Calculated properties

When Ag3 Fr1 S2 in P-3m1 is calculated with GGA-PBEsol, the m_h* (harmonic average over directions) is 0.553 m_e, the G_H is 7.49 GPa, the isotropic Young's modulus in the Voigt–Reuss–Hill (VRH) scheme is 18.82 GPa, the elastic constant C11 is 34.56 GPa and the elastic constant C12 is 12.83 GPa.

We ran HSE06+D3(BJ) on Br1 P1 Te1 in P3m1 (remark: without LO-TO splitting) and found that its highest-frequency Γ mode without LO–TO splitting is 361 cm-1.

We ran DFT-LDA on Bi2 Ga1 In1 S2 in Cm (remark: doubtful: it includes the strain energy of another functional's geometry) and found that its formation energy is -0.34 eV per atom.

We ran r2SCAN meta-GGA on Al2 In1 N5 Sc2 in R-3m and found that its unit-cell parameter a is 3.085 Å, its cell length c is 37.90 Å, its ρ_calc is 5.243 g/cm³, its nearest-neighbor distance averaged over all atoms is 2.154 Å, its shortest In–neighbor distance in the first coordination shell is 2.292 Å and its longest In bond length in the first coordination shell is 2.292 Å.

When Cd1 Ge1 O4 Sn1 Zn1 in Pm (+1.5% shear strain between [010] and [001]) is calculated with HSE06 hybrid DFT, the computed bandgap is 1.68 eV.

When I3 Li2 Tl1 in P-4m2 is calculated with r2SCAN meta-GGA (remark: doubtful: two programs disagree under PBEsol), the n_e − n_o is -0.068.

We ran GGA-PBEsol on Al5 P3 Sb2 in R3m and found that its G_H is 37.04 GPa, its isotropic Young's modulus in the Voigt–Reuss–Hill (VRH) scheme is 94.33 GPa, its elastic constant C11 is 124.6 GPa, its elastic constant C12 is 43.25 GPa and its elastic constant C13 is 37.45 GPa.

We ran PBEsol+DMFT on Nb1 Ta4 in I4/mmm and found that its maximum PM-phase persistent d-shell moment is 0.119 μB, its maximum instantaneous local moment of a d shell is 1.737 μB and its m*/m_band is 1.024.

When Cu1 Rh1 in Pm-3m is calculated with TPSS, the N(E) within ~0.2 eV of E_F is 1.143 states/eV per atom, the Fermi-surface average of v_F is 3.480 10⁵ m/s, the spin polarization near E_F is -36.74 % and the maximum local spin moment is 0.821 μB.

We ran r²SCAN+rVV10 on Cr3 Ge4 V1 Zr4 in C2/m (remark: doubtful: the cells may be in different spin or electronic states, so their differences needn't come from the stated change) and found that its volume per atom is 17.3 Å3/atom.

We ran AM05 on V in Im-3m (-1.5% uniaxial strain along [111]) and found that its c-axis resistivity scaling figure of merit (ρ_0λ) is 3.388 10⁻¹⁶ Ω m², its strain energy is 0.721 meV per atom and its uniaxial tensile stress (negative in compression) is -1.106 GPa.

We ran DFT-LDA on Ag1 Al1 Mg1 Ni1 in F-43m and found that its N(E) within ~0.2 eV of E_F is 0.352 states/eV per atom and its Fermi-surface average of v_F is 9.038 10⁵ m/s.